Computed values

According to DFT (r2SCAN), YCuGa (#194) has an average Bader charge of Y of 1.68 e, an average Bader charge of Cu of -0.85 e and an average Bader charge of Ga of -0.84 e.
At the DFT (r2SCAN) level, Sr3Pt4Ga7 (#12) shows an average Bader charge of Sr of 1.37 e, an average Bader charge of Pt of -1.38 e and an average Bader charge of Ga of 0.20 e.